Q: What does MS1 give for CdPo (space group F-43m)?
A: The theoretical E$_{gap}$ (HOMO-LUMO) is 0.000 eV.

Q: What does r²SCAN give for HfZrTi$_2$Ge$_2$ (space group Fmm2)?
A: The DOS near E$_F$ (about ±0.4 eV) is 0.882 states/eV per atom and the HfTiGe–ZrTiGe mixing energy (I4/mmm endmembers as reference) is 1.249 meV atom⁻¹.

Q: What does r²SCAN give for the Ti$_2$Rh$_4$Ni$_2$B (1 0 1) surface (space group I4/mmm) (13.2 Å film)?
A: The surface energy γ is 2.4 J/m².

Q: What does LDA give for the MnPt$_7$Si$_2$ (1 0 0) surface (space group I4/mmm) (5.9 Å film) (remark: not the ground state)?
A: The WF is 5.3 eV.

Task: estimate the r²SCAN result for the neutral B interstitial in Hf$_4$NO (space group P-1) (36-atom cell).
Answer: DOS near E$_F$ (about ±0.4 eV) 0.409 states/eV per atom

Q: What does LDA give for the NbW$_6$Mo$_5$ (0 0 1) surface (space group Immm) (20.1 Å film) (remark: doubtful)?
A: The DOS near E$_F$ (about ±0.2 eV) is 0.616 states/eV per atom.

Q: What does r²SCAN give for the Cs$_2$Te$_3$ (1 1 0) surface (space group Cmc2$_1$) (13.7 Å film)?
A: The E$_{vac}$ − E$_{CBM}$ is 3.1 eV.

Q: What does HSEsol give for the CsSrBr$_3$ (11-20) surface (space group R3c) (16.7 Å film)?
A: The E$_{vac}$ − E$_{CBM}$ is 2.2 eV.

Q: What does rev-vdW-DF2 give for Bi2Sb3GaTe9 (space group Cm)?
A: The V/N is 33 Å³/atom.

Q: What does PET-OMat-S (machine-learned potential) give for Fe$_2$Co$_4$NiPd$_3$ (space group P1)?
A: The polycrystalline shear wave velocity is 2.543 km/s and the elastic Debye temperature θ$_D$ is 365.2 K.

Task: estimate the r²SCAN result for MgMnPd$_6$ (space group I4mm).
Answer: DOS near E$_F$ (about ±0.2 eV) 0.772 states/eV per atom, spin polarisation near the Fermi level -24.43 % and maximum spin magnetic moment on a single atom 4.128 Bohr magnetons

Q: What does r²SCAN give for YSc$_2$Ti$_3$Pt$_3$ (space group Amm2)?
A: The DOS near E$_F$ (about ±0.4 eV) is 0.851 states/eV per atom and the ScTiPt–YTiPt mixing energy (P-62m endmembers as reference) is 4.633 meV atom⁻¹.